First-principles data

At the r2SCAN+rVV10 level, the reaction O-MoOCl3* + H2S → O-MoOCl2(SH)* + HCl (co-reactant's ligand exchange; following O-H* + MoOCl4 → O-MoOCl3* + HCl; the grafted Mo is bonded to one O of the surface) on hydroxylated α-cristobalite SiO$_2$(101) with 4.9 single silanols per nm² (1.63 nm² cell) shows a H-Cl distance at the transition state (a bond that the reaction forms) of 1.59 Å, a Mo-S distance at the transition state (a bond that the reaction forms) of 2.55 Å, a S-H distance at the transition state (a bond that the reaction breaks) of 1.61 Å, a Mo-Cl distance at the transition state (a bond that the reaction breaks) of 3.13 Å and a lower bound on the transition state's imaginary frequency of 158 cm-1. At the r2SCAN+rVV10 level, the reaction Si-H* + HfCl4 → Si-HfCl3* + HCl (ligand exchange on a hydrogen-ended surface) on Si(100)-(2×1) with H-Si-Si-H surface dimers (1.18 nm² cell) shows a H-Cl distance at the transition state (a bond that the reaction forms) of 1.36 Å, a Hf-Si distance at the transition state (a bond that the reaction forms) of 2.75 Å, a Si-H distance at the transition state (a bond that the reaction breaks) of 2.22 Å, a Hf-Cl distance at the transition state (a bond that the reaction breaks) of 2.77 Å and a lower bound on the transition state's imaginary frequency of 233 cm-1. At the r2SCAN+rVV10 level, the reaction O-H* + MoOCl4 → O-MoOCl3* + HCl on amorphous Al$_2$O$_3$ with 7.2 OH/nm² (1.11 nm² cell) (remark: one patch of a glass that a learned potential made; other bonds change too; the slab has a lower form) shows a H-Cl distance at the transition state (a bond that the reaction forms) of 1.55 Å, a Mo-O distance at the transition state (a bond that the reaction forms) of 1.88 Å, a O-H distance at the transition state (a bond that the reaction breaks) of 1.22 Å, a Mo-Cl distance at the transition state (a bond that the reaction breaks) of 3.17 Å, a lower bound on the transition state's imaginary frequency of 629 cm-1 and a zero-point correction to the transition-state energy (relative to the separated reactants) of -0.08 eV. At the r2SCAN+rVV10 level, the reaction O-H* + HfCpCl3 → O-Hf(C5H5)Cl2* + HCl (HfCpCl3 = trichloro(cyclopentadienyl)hafnium) on amorphous MoO$_3$, OH coverage 4.1 nm⁻² (native MoOx model) (1.46 nm² cell) (remark: one patch of a glass that a learned potential made) shows a H-Cl distance at the transition state (a bond that the reaction forms) of 1.31 Å, a Hf-O distance at the transition state (a bond that the reaction forms) of 2.26 Å, a O-H distance at the transition state (a bond that the reaction breaks) of 1.85 Å, a Hf-Cl distance at the transition state (a bond that the reaction breaks) of 2.82 Å, a lower bound on the transition state's imaginary frequency of 132 cm-1 and a zero-point correction to the transition-state energy (relative to the separated reactants) of -0.07 eV.